DFT results

When a Cl atom (bonded to Si of the surface) of reacted HCl (split into Cl (on Si) and H (on Si)) on bare Si(111) reconstructed 2×2 with adatoms and rest atoms (coverage 0.65 per nm²) is calculated with r²SCAN ΔSCF on r²SCAN+rVV10 geometries (remark: the real surface's full reconstruction is left out; other products may be lower), the Cl 2p3/2 BE (vs. E_vac of the adsorbate-free surface, one-point calibration to experiment) is 203.77 eV.
We ran r²SCAN+rVV10 on the band of the O-H stretch of hydrogen-bonded OH bonded to Si (the 4th highest in wavenumber of 4 such; one mode per cell) at the reacting site before the step Si-O-H* + HfCl4 → Si-O-HfCl3* + HCl (earlier: SiCl4 binds at O-H and loses Cl as HCl, then H2O replaces the grafted group's Cl with OH, releasing HCl (three times)) on α-cristobalite SiO2(101) surface with 4.9 single silanol groups per nm² (1.6 nm² cell) (remark: such values missed their lab check in r2SCAN+rVV10; rough for a hydrogen-bonded group) and found that its band position with Morse anharmonic correction is 3184 cm^-1.
When a Pd dopant on an Al site (PdAl) in rhombohedral perovskite LaAlO3 is calculated with r²SCAN, the Q_Bader(Pd), q = +1 is 1.52 e, the Q_Bader(Pd), q = 0 is 1.28 e, the Q_Bader(Pd), q = -1 is 1.03 e and the Q_Bader(Pd), q = -3 is 0.20 e.
When the band of the antisymmetric deformation of SiH3 bonded to Si (2 modes per cell) at the reacting site after the step Si2H6(g) → Si2H5* + H* (at the two atoms of one dimer (bare Si and bare Si)) on clean 2×1-reconstructed Si0.5Ge0.5(001) surface (2.5 nm² cell) is calculated with rev-vdW-DF2 (remark: the product may have lower forms), the intensity-weighted mean harmonic frequency is 898 cm^-1.
We ran HSE on the H–Ga complex (H_i–Ga_Sn) in tetragonal rutile SnO2 (charge +1, spin 1/2, about C1 symmetry, nucleus: O with 2 Sn at 2.18 Å, 1 Ga at 2.25 Å and 1 H at 2.45 Å, with the most spin) and found that its ¹⁷O Fermi contact term is -51.5 MHz, its anisotropic ¹⁷O hyperfine coupling constant b (A∥ = a + 2b) is -133 MHz, its oxygen-17 quadrupole coupling constant (QCC) is -13.8 MHz, its quadrupolar asymmetry parameter η_Q is 0.19, its atomic spin population (Voronoi partitioning) is 0.910 electrons and its atomic s spin population ρ_s (PAW sphere) is 0.013 electrons.
We ran DD-PBE0 on HSE06 geometries on a Cr dopant on a Ti site (CrTi) in anatase TiO2 (space group I41/amd) (charge -1, spin 3/2, about D2d symmetry, nucleus: O with 2 Ti at 1.87 to 1.95 Å and 1 Cr at 1.97 Å, 1.97 Å from the atom with the most spin, mean of 4 alike) and found that its ¹⁷O Fermi contact term is 1.71 MHz, its anisotropic ¹⁷O hyperfine coupling constant b (A∥ = a + 2b) is 0.91 MHz, its oxygen-17 quadrupole coupling constant (QCC) is -1.69 MHz and its atomic spin population (Voronoi partitioning) is 0.021 electrons.
When a Ni dopant on a Ga site (NiGa) in zinc-blende GaP (space group F-43m) (in its lowest form at each charge) is calculated with DD-r²SCAN (remark: the spin is unsure; not checked against measurements), the isotropic elastic dipole in charge state 0 (positive for lattice expansion) is -3.4 eV.
When the vapor-phase ligand metathesis of ReF6 with Zn(C2H5)2 giving Re(C2H5)F5 and Zn(C2H5)F is calculated with PBE0-D3(BJ)//ωB97X-D3(BJ) (remark: not checked against measurements; strong spin-orbit coupling is left out), the enthalpy of the doublet transition state relative to the separated reactants at 298 K is 37.8 kJ mol⁻¹.
We ran HSE06 (partly with r²SCAN force constants) + T-matrix and Boltzmann transport on interstitial B in wurtzite GaN (space group P63mc) (charge +1, no free-carrier scattering, averaged over directions) (remark: the same calculation in r2SCAN missed its lab check on dopants that give free carriers; the defect's scattering is probably a little low) and found that its defect concentration n_d that lowers κ_L by 10% at room temperature is 8.2e+18 per cm³ and its defect concentration n_d that lowers κ_L by 50% at room temperature is 1.2e+20 per cm³.
When the band of the Hf-Cl stretch of Cl bonded to Hf (2 modes per cell) at the reacting site after the step HfCl4 → HfCl3* + Cl* on bare Ir(111) (1.0 nm² cell) is calculated with rev-vdW-DF2 (remark: the product may have lower forms), the avg. bond length (stretching bonds) is 2.340 Å.
When the dissociation of adsorbed CH3CH2OH into adsorbed CH2CH2OH and H on CH3-precovered Ru(0001) (5.9 CH3 per nm²) (1.02 nm² cell) is calculated with RPBE//rev-vdW-DF2 (remark: not checked against measurements), the Δ_rE for separately adsorbed species is 0.27 eV.
We ran r²SCAN+rVV10//rev-vdW-DF2 on the sublimation 1/3 Sn3(Me)6S3(s) → SnC2H6S(g) (molecular crystal, space group P43212, 4 formula units per primitive cell) (remark: the same calculation in rev-vdW-DF2 missed its lab check on differences between like compounds) and found that its ΔH_sub(298 K) is 217.7 kJ mol⁻¹.
When an α-In2Se3-type single layer of AlInSe2Te whose five atomic planes run Se, Al, Te, In, Se from the bottom up (the polar form is the one with its fourfold metal below, in the reversed form with its fourfold metal above, on the polar form's lattice) is calculated with r²SCAN (remark: not checked against measurements), the total energy minus that of the polar structure is -16.50 meV per 5-atom cell and the electrostatic potential difference (top vacuum minus bottom vacuum) is 1.299 V.
When a Sn dopant on a Mo site (SnMo) in MoN (molybdenum nitride) (space group Pnma) (rich limits set by the pure elements or spontaneous vacancies, ignoring other compounds) is calculated with PBEsol on r²SCAN geometries (remark: not checked against measurements; the perfect host can distort, which makes this less sure), the Sn impurity formation energy in the Mo-rich limit, referenced to bulk Sn is 4.25 eV and the Sn impurity formation energy in the N-rich limit, referenced to bulk Sn is 3.18 eV.
When a Ga atom (bonded to 5 O; 3.60 Å from the defect) at an O vacancy holding one H (charge -1; as H on metal; the missing O was bonded to 2 Ga and 2 Zn; nearest metals Ga at 1.7 Å, Zn at 2.1 Å, Ga at 2.3 Å, Zn at 2.4 Å and Zn at 2.8 Å) in amorphous ternary oxide containing gallium and zinc in a mole ratio of 1 to 1 is calculated with LAK on r²SCAN geometries (remark: such values missed their lab check; a learned potential made the glass; it may ionize in a larger cell; metals trap two of the electrons), the ⁷¹Ga quadrupolar coupling constant C_Q is -15.6 MHz.
We ran LAK on r²SCAN geometries on an O atom (bonded to 3 Ga; 3.31 Å from the defect) at an O vacancy with one H 4.1 Å away (charge +1; as H on metal; the missing O was bonded to 3 Ga; the metals nearest to the vacant site are Ga at 2.2 Å, Ga at 2.6 Å, Ga at 2.9 Å, Ga at 3.1 Å and Ga at 3.1 Å) in amorphous ternary oxide containing indium and gallium in a mole ratio of 1 to 5 (remark: such values missed their lab check; a learned potential made the glass) and found that its ¹⁷O quadrupolar coupling constant C_Q is 4.83 MHz.
We ran rev-vdW-DF2 on the reaction RuCp2* → Ru(cyclo[CCHCHCHCH])(Cp)* + H* on Al-terminated RuAl(100) precovered with 2.5 (Cp) per nm² (1.61 nm² cell) (remark: the saddle has no imaginary mode on a rigid slab; the barrier may be too low, as DFT didn't follow the whole path; DFT didn't follow the whole path) and found that its carbon-hydrogen distance in the activated complex (bond being broken) is 2.16 Å, its Bader charge on the adsorbate in the transition state (net) is -0.28 e and its ΔE_ZPE‡ for the forward reaction is -0.15 eV.
When the vacancy–Ti complex (VO–TiMg) in B1 MgO (charge +1, spin 1/2, about C2v symmetry, nucleus: Mg with 5 O at 2.06 to 2.10 Å, 4.23 Å from the atom with the most spin) is calculated with DD-PBE0 on HSE06 geometries (remark: the isotropic part lacks core polarization), the A_iso(²⁵Mg) is 3.07 MHz and the ²⁵Mg axial hyperfine parameter b (A∥ = a + 2b) is 0.17 MHz.
When an O atom (in C4H10AlO4; bonded to C and O; accepting an H bond from O) of the adsorbed product of the step O-AlMe(OiPr)* + O3 → O-Al(OiPr)(OOOMe)* (earlier: AlMe2(OiPr) monomer binds at O-H and loses Me as CH4) on hydroxyl-covered (0001) face of alpha-Al2O3 bearing 15.3 bridged OH groups per square nanometre (coverage 0.73 per nm²) is calculated with PBEsol ΔSCF on r²SCAN+rVV10 geometries (remark: not checked against measurements; the product may have lower forms; less sure, as electrons probably drifted into a level that the hole pulls down), the chemical shift ΔE_b of the oxygen 1s binding energy relative to oxygen bonded to oxygen in O3 vapour is -4.09 eV.
We ran r²SCAN on a Zn atom (bonded to 4 O; to 5 O without the defect; 3.08 Å from the defect) at an O vacancy holding one H (charge -1; as H on metal; the missing O was bonded to 2 In and 2 Zn; nearest metals In at 2.2 Å, In at 2.3 Å, Zn at 2.4 Å, Ga at 2.9 Å and Zn at 3.0 Å) in amorphous mixed oxide of indium, gallium and zinc in the atomic proportions 2:1:3 (remark: such values missed their lab check; a learned potential made the glass; it may ionize in a larger cell; metals trap two of the electrons, and in HSE06 such forms are almost never as stable as charge +1) and found that its ⁶⁷Zn NMR quadrupolar coupling parameter C_Q is -16.5 MHz and its η_Q is 0.44.
We ran HSE06 (partly with r²SCAN force constants) + T-matrix and Boltzmann transport on a Sn dopant on a Ga site (SnGa) in ZnInGaO4 (zinc indium gallium oxide) (space group R3m) (ordered model, charge +1, no free-carrier scattering, 1e20 defects/cm³) (remark: the same calculation in r2SCAN missed its lab check on dopants that give free carriers; the defect's scattering is probably a little low; the real, disordered material conducts heat much less well) and found that its average rate of phonon scattering by defects at 1 THz is 0.098 ns⁻¹ and its average rate of phonon scattering by defects at 1.5 THz is 0.63 ns⁻¹.
When one impact of a neutral 25 eV Ar atom on hydroxylated m-HfO2(-111) (2.3 terminal + 2.3 bridging OH nm⁻²) (incident along the normal, on a line that passes 0.89 Å from O 1.8 Å below the top and 1.97 Å from O 1.3 Å below the top, slab at 0 K, depths below the host's highest atom, negative above it) is calculated with r²SCAN molecular dynamics (remark: the total energy wasn't well conserved; one trajectory, not a mean), the kinetic energy of the substrate at t = 201 fs is 9.86 eV and the kinetic energy of the substrate at t = 527.6 fs is 6.33 eV.
When vacancy-compensated Be-doped Pca2₁ HfO2, Be on 3.12% of cation sites and vacancies on 1.56% of O sites (clamped to the polar phase's (001) plane at -2% biaxial strain, in its own lowest orientation, one quasi-random Hf31BeO63 cell) is calculated with HSE06 on r²SCAN+rVV10 geometries (remark: not checked against measurements), the calculated band-gap energy (counting any defect levels) is 5.44 eV.
When the etch step (*N)2(*NH)Si(NH2) + HCl(g) → (*N)2(*NH)SiCl + NH3(g) (HCl replacing NH2) on β-Si3N4(0001) with 6.0 NH2 and 6.0 NH per nm² (1.50 nm² cell) is calculated with HSE06-D3(BJ)//r²SCAN+rVV10 (remark: r2SCAN+rVV10 missed its lab check on barriers; a higher saddle may lie on the way; the saddle covers only a later part of the step; the saddle covers only part of the step), the E_a,rev (from the adsorbed products) is 1.59 eV.